Crystal; Space group; Case; Method; Remark; Substitution energy [eV]
cubic Cu3AsS4; P-43m; In replacing As (In_As), 1 in 4; PBEsol; -; -1.22
chalcopyrite AlCuTe2; -; Pd replacing Al (Pd_Al), 1 in 8; HSE06; doubtful: it includes the strain energy of another functional's geometry; 2.11
orthorhombic CuSc3; Pnma; Zn replacing Cu (Zn_Cu), 1 in 8; r2SCAN; -; -0.11
tetragonal TiZrHf2N4; P4/mmm; B replacing N (B_N) (next to 4 Hf and 2 Zr), 1 in 16; r2SCAN+rVV10; -; 2.62